DFT results

formula; system; method; remark; E_vac(with adsorbate) − E_vac(without adsorbate) [eV]
amorphous SiO2 surface with F at an areal density of 4.1 atoms/nm²; reacted acetone (inserted into a surface Si-O bond), adsorbed at a surface density of 0.69 × 10¹⁴ per cm²; r²SCAN on r²SCAN+rVV10 geometries; "one small patch, and a learned potential made the glass; the surface is metastable, as it has a lower form; other products may be lower"; -0.36